First-principles data

Hf3TiO8 in P-1 by DD-r²SCANH with spin-orbit coupling → theoretical E_g 5.14 eV
hexagonal HgRb6Se4 in P6_3mc, #186 by DD-RSH-CAM with spin-orbit coupling → theoretical lowest direct band-to-band transition energy minus band gap in DD-RSH-CAM 0.00 eV
ScTi2Sn in Cmcm by r²SCAN+rVV10 → crystallographic density D_x 5.30 g cm⁻³, energy above the lowest-energy combination of other phases -2 meV/atom, E_coh 4.84 eV/atom, electronic density of states at the Fermi level N(E_F) 0.64 per eV per atom
hexagonal MnNi3Sc2 in P6_3/mmc, #194 by DFT-r2SCAN → shear elastic modulus 64 GPa, Young's modulus of elasticity 166 GPa
orthorhombic BaCuS3Y in Cmcm, #63 by DFT-HSE06 → theoretical minimum direct band gap 2.37 eV, bandgap calculated with spin–orbit coupling (SOC) 2.11 eV
cubic As6Mg4Rh7(1 1 1) surface in Im-3m, #229 by RPBE → RPBE molecular adsorption energy of H2 -0.09 eV
L12 Al3Sc(1 1 1) surface by DFT-r2SCAN → E_ad of F using r²SCAN -1.828 eV
orthorhombic CaS4SnZn in Fdd2, #43 by DFT-r2SCAN → net spin moment 0.00 μ_B/atom